Calculated properties

Formula & Symmetry & Case & Theory & Result \\
\hline
KCrVF6 & Pmmm, #47 & - & r2SCAN+U & maximum local moment m_max 2.63 μB; saturation magnetic polarisation J_s 0.05 T; Fermi-level spin polarization magnitude 52 %; energy gain of the FM state over the most stable alternative spin configuration -27 meV per magnetic atom \\
KPt2Si & P4/mmm, #123 & no spin & r²SCAN & formation energy from the elements -0.4 eV atom⁻¹ \\
AcGaO3 & Pm-3m, #221 & - & r2SCANh & theoretical band gap 4.9 eV \\
Ti3Fe3SiAs2 & P-62m & - & PBE & ρ_calc 6.64 g/cc; energy above the lowest-energy combination of other phases 9 meV atom⁻¹; atomization energy per atom 5.30 eV atom⁻¹; total DOS at the Fermi energy 0.47 per eV per atom \\
LaPtAs & P63/mmc, #194 & - & r²SCAN & atomic volume 23 Å3/atom \\
CsTi2ICl4 & C2/m & - & r2SCAN+rVV10 & formation energy from the elements -1.8 eV atom⁻¹ \\
TlSnF3 & R-3 & - & r2SCAN+rVV10 & atomic volume 20 Å3/atom \\
MnMo2O7 & R-3, #148 & - & PET-OMat & temperature derivative of pressure at constant volume and 300 K from a machine-learned interatomic potential 0.98 MPa/K \\
BaLaSc2O5 & P4/mmm, #123 & - & PBE & ρ_calc 5.49 g/cc; energy above the lowest-energy combination of other phases 18 meV atom⁻¹; atomization energy per atom 6.55 eV atom⁻¹; total DOS at the Fermi energy 0.21 per eV per atom \\
CrOF & P42/m, #84 & - & r2SCAN+U & formation energy from the elements -2.6 eV atom⁻¹ \\
KScSe2 & R-3m, #166 & - & PBE & atomic volume 27 Å3/atom \\
lead chlorobromide & P-62m, #189 & - & r2SCAN+rVV10 & net spin moment 0.0 μB per atom \\